Calculated properties

formula, space group, case, theory, result
Hf5 Ru6 Zr1, "Cmmm, no. 65", "Ru_Hf^{0} center (site 2 of 3), 36-atom cell, from the pure elements", DFT-r2SCAN, defect formation enthalpy ΔHf 3.31 eV
In2AlAs3, Imm2, -, LAK, calculated bandgap energy 1.25 eV
MgY2F8, C2/m, "(010) surface, 10.5 Å film", DFT-HSE06, mean nearest-neighbour (NN) spacing 2.063 Å; slab thickness between the outermost nuclei 9.641 Å; minimum interatomic distance 1.892 Å
Au1 Zr8, "I4/mmm, no. 139", "(001) surface plane, 4.2 Å film", HSEsol, calculated bandgap energy 0.00 eV